DFT results

According to r²SCAN on HSE06 geometries, a sodium dopant on a gallium site in monoclinic gallia (charge -1, spin 1/2, on the Ga site with 6 O at a mean 2.00 Å, about C1 symmetry, nucleus: Na with 6 O at 2.11 to 2.28 Å, part of the defect, 2.28 Å from the atom with the most spin) has a quadrupole coupling eQVzz/h of ²³Na of 3.65 MHz and a net spin on the atom (in its Voronoi cell) of 0.002 electrons.